Simulation summary

I1 La2 O4 Yb1 [P4/mmm, #123], biaxial ε∥ = +2%, (001) plane
functional: DFT-r2SCAN
remark: 4f levels left out
calculated smallest direct gap: 3.138 eV

yttrium zinc tin oxide (Y₂ZnSnO₆) [C2/m, #12]
functional: r2SCANh
calculated smallest direct gap: 4.292 eV

Ag3SbO4 [C2/c], on the lattice of Ag3AsO4
functional: DFT-r2SCAN
remark: doubtful: the gap is so narrow that the bands may be crossed or inverted
calculated smallest direct gap: 0.319 eV

GaAl3SbAs3 [P3m1], +1.2% biaxial strain in the (0001) plane
functional: SCAN0
calculated smallest direct gap: 1.386 eV

ordered Mg₀.₂Cd₀.₈O [I4/m, #87], -1% strain applied along the [100] axis
functional: DFT-HSE06
calculated smallest direct gap: 2.558 eV
energy relative to the unstrained cell: 0.626 meV/atom
uniaxial stress, positive in tension: -1.500 GPa

dicesium pentasulfide [C2/m, #12]
functional: DFT-r2SCAN
calculated smallest direct gap: 1.656 eV

As3 Ga4 In3 P4 [R3m, #160]
functional: DFT-PBEsol
remark: doubtful: the gap is so narrow that the bands may be crossed or inverted
calculated smallest direct gap: 0.083 eV

C6H11NO2 [P-1], +1.5% uniaxial strain along [010]
functional: vdW-DF2
remark: doubtful: a label or description may not fit the structure that was computed
calculated smallest direct gap: 4.892 eV

NbSbO5 [P4/nmm], on the lattice of NbVO5
functional: MS1
calculated smallest direct gap: 2.961 eV

barium strontium tungsten selenide (Ba₂SrWSe₆) [C2/m, #12]
functional: revM06
remark: doubtful
calculated smallest direct gap: 2.090 eV

bismuth diselenide [C2/m, #12], -1.2% strain applied along the [010] axis
functional: rev-vdW-DF2
calculated smallest direct gap: 0.630 eV

ordered Ba₁.₅Ca₀.₅Ag₂SeTeF₂ [I4mm, #107], biaxial ε∥ = +0.8%, (001) plane
functional: r2SCAN0
calculated smallest direct gap: 2.868 eV